Computed values

K₂ThCu₂S₄ in C2/m
functional: PBEsol
lowest optical phonon at the zone centre (negative if imaginary): 72.58 cm⁻¹

chalcopyrite ZnSiN₂, +2% biaxial strain in the (110) plane, other dimensions held
functional: r2SCAN
lowest optical phonon at the zone centre (negative if imaginary): 175.3 cm⁻¹
mean electronic relative permittivity: 4.933
long-wavelength refractive index (mean over directions): 2.221
experiment: ZnSiN2 (Pna21): refractive index = 2.205 (film, at 676.4 nm, along c, TE max guided mode, assumed to be n_z)

Al₂TaC₃ in P3̄m1, +2% biaxial strain in the (10-10) plane, other dimensions held
functional: MACE-MPA-0 (machine-learned potential)
lowest optical phonon at the zone centre (negative if imaginary): 56.61 cm⁻¹

ZrPd₂O₆ in P3̄1m, +0.5% uniaxial strain along [1-100]
functional: PBEsol
lowest optical phonon at the zone centre (negative if imaginary): 192.8 cm⁻¹

TiS in P6̄m2, +1.5% shear strain between [1-100] and [0001]
functional: GFN1-xTB (tight binding)
lowest optical phonon at the zone centre (negative if imaginary): 238.7 cm⁻¹

Ga₅PAs₂Sb₂ in R3m
functional: PBEsol
lowest optical phonon at the zone centre (negative if imaginary): 35.05 cm⁻¹
mean lattice thermal conductivity at 300 K: 16.36 W/(m K)
lattice thermal conductivity across the c axis at 300 K: 18.66 W/(m K)
mean lattice thermal conductivity at 300 K with a single isotope of each element: 16.67 W/(m K)

FeCo₃Pt₂ in P2/m
functional: r2SCAN
lowest optical phonon at the zone centre (negative if imaginary): 73.30 cm⁻¹

LaLuS₂ in P4/mmm
functional: HISS
lowest optical phonon at the zone centre (negative if imaginary): 77.81 cm⁻¹

Ba₂Au₂Sn in Immm
functional: PBEsol
lowest optical phonon at the zone centre (negative if imaginary): 51.65 cm⁻¹

Ga₂Al₂PAs₃ in Pmm2
functional: r2SCAN
lowest optical phonon at the zone centre (negative if imaginary): 81.42 cm⁻¹
mean lattice thermal conductivity at 300 K: 34.23 W/(m K)
mean lattice thermal conductivity at 300 K with a single isotope of each element: 34.88 W/(m K)

GaS in Fmm2
functional: rVV10
lowest optical phonon at the zone centre (negative if imaginary): 66.70 cm⁻¹

InGaAl₂Sb₄ in P4̄2m
functional: LDA
lowest optical phonon at the zone centre (negative if imaginary): 44.63 cm⁻¹

zinc-blende BeS in F-43m, -2% biaxial strain in the (110) plane
functional: PBEsol
lowest optical phonon at the zone centre (negative if imaginary): 588.0 cm⁻¹
mean lattice thermal conductivity at 300 K: 215.5 W/(m K)
mean lattice thermal conductivity at 300 K with a single isotope of each element: 244.8 W/(m K)

MgCu₂SnTe₃Se in Cm
functional: r2SCAN
lowest optical phonon at the zone centre (negative if imaginary): 50.73 cm⁻¹

NiAlGe in F4̄3m, at 12 GPa
functional: PBEsol
lowest optical phonon at the zone centre (negative if imaginary): 248.5 cm⁻¹

hcp Hf in P6₃/mmc, -1% biaxial strain in the (10-10) plane
functional: PBEsol
lowest optical phonon at the zone centre (negative if imaginary): 79.08 cm⁻¹
electron-phonon coupling constant λ: 0.434
electrons' mean free path at 300 K: 4.961 nm
experiment: unstrained Hf (P63/mmc): electron–phonon coupling constant = 0.34 (by McMillan's formula)

CdSbCl in P21/m
functional: optB88-vdW
lowest optical phonon at the zone centre (negative if imaginary): 25.08 cm⁻¹

ordered Sn₀.₈₇₅Ge₀.₁₂₅ in Cm, at 4 GPa
functional: PET-OMat-S (machine-learned potential)
lowest optical phonon at the zone centre (negative if imaginary): 21.05 cm⁻¹

Ag₂SnSe₂Te in Cmc2₁
functional: PBEsol
lowest optical phonon at the zone centre (negative if imaginary): 20.37 cm⁻¹

MgH2 in Pnma
functional: PBEsol
lowest optical phonon at the zone centre (negative if imaginary): 133.7 cm⁻¹

Sr₄SbTe₂Cl in I4/mmm, +1.2% biaxial strain in the (100) plane
functional: r2SCAN
lowest optical phonon at the zone centre (negative if imaginary): 17.63 cm⁻¹
mean electronic relative permittivity: 5.422
long-wavelength refractive index (mean over directions): 2.329

In₃GaP₃As in Amm2
functional: SevenNet-0 (machine-learned potential)
lowest optical phonon at the zone centre (negative if imaginary): 61.15 cm⁻¹

NbAu2Ag in P4/mmm
functional: PBEsol
lowest optical phonon at the zone centre (negative if imaginary): 77.50 cm⁻¹
resistivity from phonons at 300 K (in the basal plane): 11.02 μΩ cm
resistivity from phonons at 300 K (along c): 20.38 μΩ cm
electron-phonon coupling constant λ: 0.427
electrons' mean free path at 300 K: 7.443 nm

KLiPdO₂ in C2/m
functional: MACE-MPA-0 (machine-learned potential)
lowest optical phonon at the zone centre (negative if imaginary): -75.58 cm⁻¹